WMoSi$_4$ in P2 was studied in PBEsol, where its unit-cell parameter a equals 4.579 Å, its cell length b equals 6.587 Å and its lattice parameter c equals 7.926 Å.
Ga substituting for Ge in GeSiO4 in P-421m (1 in 4) was studied in r²SCAN, where its unit-cell parameter a equals 4.307 Å, its lattice parameter c equals 5.591 Å, its ⟨d⟩ from the doped site to its 6 NNs equals 1.936 Å and its volumetric strain based on volume per atom equals 1.110 %.